DFT results

tantalum(IV) sulfide (TaS2), sheet, parallel-stacked bilayer, S on top of S / LDA / DOS near EF (about ±0.2 eV) 0.740 states/eV per atom / interlayer binding energy of the bilayer 0.183 J m-2